| crystal | space group | method | net spin moment [μ_B/atom] |
|---|---|---|---|
| Ca3EuBi2Sb4 | Cm | DFT-r2SCAN | 0.67 |